DFT results

| Crystal | Symmetry | Case | Functional | Remark | EA [eV] |
|---|---|---|---|---|---|
| hexagonal InScS₂ (11-20) | #194 | 9.2 Å thick layer | r²SCAN | - | 3.0 |
| hexagonal Al₂PAs (11-20) | #187 | 9.1 Å thick layer | LDA | - | 4.3 |
| rhombohedral LaNa₃Cl₆ (11-20) | #148 | 3.5 Å thick layer | PBEsol+D3(BJ) | - | 2.3 |
| NiO₂ (nickel dioxide) | - | F dopant on an O site (F_{O}) in a sheet, 1 out of 24 | HISS | doubtful: the cell's symmetry or starting geometry may have kept it from a lower structure | 7.4 |
| triclinic MnTlLi₂Br₆ (1 0 0) | #2 | 5.2 Å thick layer | HSE06 | doubtful: the cells may differ in a second way, such as a distortion that only some of them made, so their differences needn't come from the stated change | 5.8 |
| orthorhombic Pb₄S₃Se (1 0 0) | #59 | 8.4 Å thick layer | r²SCAN | - | 3.2 |
| monoclinic Cd₂Rb₂OSe₂ (0 1 0) | #12 | 8.5 Å thick layer | PBEsol | - | 3.0 |
| orthorhombic Pb₃TeO₄I₂ (0 1 0) | #38 | 5.7 Å thick layer | HSE06 | - | 4.0 |